DFT results

Calculations on a neutral In interstitial in Au9AgIn2 (P4/mmm) (24-atom cell) with r²SCAN yield a maximum host-atom displacement Δr_max of 1.317 Å. With sX-LDA, we obtain for a (001) slab of CdTe (Pnma, No. 62) (film thickness 15.3 Å) an electron affinity (EA) of 4.25 eV. Experiment gives CdTe (F-43m) an electron affinity of 4.5 eV (300 K). Calculations on Co5Pd (P4/mmm) with SevenNet-l3i5 (machine-learned potential) yield a bulk modulus of 159 GPa. With PET-MAD-S 1.6 (machine-learned potential), we obtain for a Lu atom occupying a La lattice site in LaRuFeP2 (I-4m2, No. 119) (1 of 5 replaced) a substitution energy of 1.31 eV. With HSE06+D3, we obtain for TiSn3S8 (P2/m) a calculated band-gap energy of 1.19 eV. Calculations on a neutral La vacancy defect in LaNi4Zn2 (I4/mmm, No. 139) (28-site supercell, all Δμ = 0 relative to the elemental phases) with r²SCAN yield a formation energy of 3.71 eV. Calculations on MgCd4Te5 (R3m, No. 160) with r²SCAN+SOC yield a harmonic mean of the directional hole effective masses of 0.220 m_0. With HSEsol, we obtain for a free-standing 2D crystal of AgCrO3F (C2/m, No. 12) (1 ML) (remark: doubtful) an electron effective mass m* of 4.50 m_0. Calculations on Cs2MoOF5 (I4mm) with r²SCAN+D3(BJ) yield a maximum site-projected spin moment of 0.523 Bohr magnetons. Calculations on a free-standing 2D crystal of BiTeCl (P6_3mc, No. 186) (1 ML) with rev-vdW-DF2 yield an energy of cleavage of 0.27 J/m^2. Calculations on a neutral Br vacancy defect in Li2PdBr6 (P-31m, No. 162) (27-site supercell, all Δμ = 0 relative to the elemental phases) with rVV10 yield a formation energy of 1.32 eV. Calculations on a neutral Sr vacancy in SrLa2InN (P4/mmm) (30-atom cell) with GGA-PBEsol yield a D(E) averaged from about 0.4 eV below to about 0.4 eV above EF of 0.673 states/eV per atom. Calculations on Pd substituting for Al in Ti3AlC (R-3m) (1 in 7) with HSE yield a D(E) averaged from about 0.4 eV below to about 0.4 eV above EF of 0.428 states/eV per atom. With r²SCAN, we obtain for a (100) slab of HfTiNi2 (P2_1/m, No. 11) (film thickness 4.7 Å) a work function Φ of 3.96 eV. Calculations on neutral antisite Rh on the Pd sublattice in RuRh5Pd2 (I4/mmm, No. 139) (32-site supercell, all Δμ = 0 relative to the elemental phases) with GGA-PBEsol yield a formation energy of -0.03 eV. Calculations on neutral antisite Ir on the Pd sublattice (next to 12 Pd) in IrPd7 (Fm-3m, No. 225) (in the iridium-rich limit, using a cell of 32 atoms) with HSE (remark: doubtful: it includes the strain energy of another functional's geometry) yield a formation energy of 0.69 eV. Calculations on CaLaAuZn (F-43m, No. 216) with PET-OMAD-S (machine-learned potential) yield a V/N of 24.4 Å^3/atom. Calculations on Ti2AlO5 (Cmcm, No. 63) with GGA-PBEsol yield a formation energy of -3.06 eV/atom. With HSE, we obtain for a Br atom occupying an I lattice site in a sheet of ZrS2I2 (1 of 12 replaced) an ionization energy of 6.75 eV. With HSE, we obtain for Sr4NiPt11Ga16 (I4mm, No. 107) a D(E) averaged from about 0.4 eV below to about 0.4 eV above EF of 0.328 states/eV per atom. Calculations on BSb (P4_2/mnm, No. 136) with r²SCAN yield a V/N of 19.1 Å^3/atom. Calculations on a neutral Cu vacancy defect in CuRhF6 (P-31c, No. 163) (periodic cell with 48 atoms) with HSE yield a total spin magnetic moment of the cell of 13 Bohr magnetons. With HSE, we obtain for a Cu atom occupying a Mo lattice site in β-Mn-type Mo3Al2C (1 of 12 replaced) a substitution energy of 0.74 eV. With vdW-DF-cx, we obtain for a Bi atom occupying a Ge lattice site (site 2 of 3) in Nb2W2Ge3Si5 (Pmm2, No. 25) (1 of 6 replaced) (remark: doubtful: it includes the strain energy of another functional's geometry) a substitution energy of 2.52 eV. With r²SCAN, we obtain for the (110) surface of TiAgCuAl (P4mm) (6.0 Å film) a work function Φ of 4.22 eV. Calculations on a Rb atom occupying a Ba lattice site (10-fold site) in Ba2RhPdGa (P4/nmm, No. 129) (Rb doping level: 25%) with r²SCAN+SOC yield a D(E) averaged from about 0.4 eV below to about 0.4 eV above EF of 0.430 states/eV per atom. With vdW-DF3-opt1, we obtain for Ti5Te4 (I4/m, No. 87) a D(E) averaged from about 0.2 eV below to about 0.2 eV above EF of 0.791 states/eV per atom. Calculations on HfZrTi2Pd4Cu4Al4 (I-42m, No. 121) with GGA-PBEsol yield a D(E) averaged from about 0.4 eV below to about 0.4 eV above EF of 0.450 states/eV per atom and an alloy formation enthalpy from the P-4m2 parent compounds HfTiPd2Cu2Al2 and ZrTiPd2Cu2Al2 of 0.050 meV atom⁻¹. Calculations on a (001) slab of ScPdIn2 (Cmcm, No. 63) (film thickness 10.9 Å) with LDA yield a calculated band-gap energy of 0.00 eV. With LDA, we obtain for Sr2AgAl (P2_1/m, No. 11) a D(E) averaged from about 0.2 eV below to about 0.2 eV above EF of 0.762 states/eV per atom. With r²SCAN, we obtain for YPt4Ge (Pmma, No. 51) a length of lattice vector a of 7.554 Å, a b of 3.985 Å, a lattice parameter c of 6.906 Å, a density ρ of 15.05 g cm⁻³, a mean nearest-neighbor separation of 2.607 Å and a separation of the closest pair of atoms of 2.444 Å. With HSE, we obtain for a Zr atom occupying a Nb lattice site (site 3 of 6) in Nb3S5 (P1, No. 1) (1 of 12 replaced) a calculated energy gap between occupied and unoccupied states of 0.000 eV.